Task: estimate the r2SCAN meta-GGA result for Ga2(HPO3)3 (space group P63/m).
Answer: conduction-band effective mass parallel to the ab plane 0.93 m_e and electron effective mass m_e* along the c direction 0.74 m_e

Task: estimate the r2SCAN meta-GGA result for Y2BiIrO8 (space group Cmmm).
Answer: effective electron mass in the a direction 5.0 m_e, electron effective mass along b 7.1 m_e and electron effective mass m_e* along the c direction 11 m_e

Task: estimate the r2SCAN+rVV10 result for NaTlCl2 (space group R-3m).
Answer: conduction-band effective mass parallel to the ab plane 0.58 m_e and electron effective mass m_e* along the c direction 0.67 m_e

Task: estimate the r2SCAN+rVV10 result for C12H12N2O2S2Zn (space group Fdd2).
Answer: effective electron mass in the a direction 6.3 m_e, electron effective mass m_e* along the c direction 8.0 m_e and electron effective mass along b 8.2 m_e

Q: What does r2SCAN+rVV10 give for Na2HoYSe4 (space group P2/m)?
A: The conduction-band effective mass at 5° from the normal to the (001) plane is 0.69 m_e and the electron mass transverse to that direction is 0.47 m_e.

Q: What does r2SCAN+rVV10 give for lanthanum sulfide chloride (space group P4/nmm)?
A: The conduction-band effective mass parallel to the ab plane is 1.2 m_e and the electron effective mass m_e* along the c direction is 4.1 m_e.

Q: What does r2SCAN meta-GGA give for Li2PbCeSe4 (space group P2/m)?
A: The electron effective mass along b is 6.9 m_e.

Q: What does r2SCAN meta-GGA give for MgZn2O3 (space group Cc)?
A: The conduction-band effective mass at 3° from the normal to the (001) plane is 0.28 m_e, the electron effective mass along a direction 3° from [100] is 0.28 m_e and the electron effective mass along b is 0.28 m_e.

Q: What does r2SCAN+U give for β-iron(II) sulfate?
A: The effective electron mass in the a direction is 17 m_e and the electron effective mass m_e* along the c direction is 43 m_e.

Q: What does r2SCAN+rVV10 give for TlBeBr3 (space group C2/m)?
A: The effective electron mass in the a direction is 0.38 m_e, the electron effective mass along b is 0.51 m_e and the conduction-band effective mass normal to the (001) plane is 0.89 m_e.

Task: estimate the r2SCAN+U result for V3O5F (space group Amm2).
Answer: electron effective mass along b 0.92 m_e, effective electron mass in the a direction 7.5 m_e and electron effective mass m_e* along the c direction 7.6 m_e

Q: What does r2SCAN meta-GGA give for Bi2Ga2Al2O9 (space group Pbam)?
A: The effective electron mass in the a direction is 0.50 m_e, the electron effective mass m_e* along the c direction is 0.51 m_e and the electron effective mass along b is 1.4 m_e.

Q: What does r2SCAN+U+rVV10 give for KMnInCl4 (space group P2_1/m)?
A: The electron effective mass along an axis tilted 6 degrees from [101] is 0.90 m_e, the electron effective mass along an axis tilted 18 degrees from [10−1] is 1.6 m_e and the electron effective mass along b is 2.5 m_e.

Q: What does r2SCAN meta-GGA give for Cs2PtHgH6 (space group P-3m1)?
A: The conduction-band effective mass parallel to the ab plane is 0.93 m_e and the electron effective mass m_e* along the c direction is 1.0 m_e.

Q: What does r2SCAN+rVV10 give for Cs2Pd3Po4 (space group Fmmm)?
A: The electron effective mass m_e* along the c direction is 0.36 m_e, the effective electron mass in the a direction is 0.52 m_e and the electron effective mass along b is 1.1 m_e.

Task: estimate the r2SCAN+rVV10 result for C9H6FeO8 (space group P-1).
Answer: electron effective mass along an axis tilted 16 degrees from [011] 27 m_e and electron effective mass along an axis tilted 16 degrees from [1−10] 50 m_e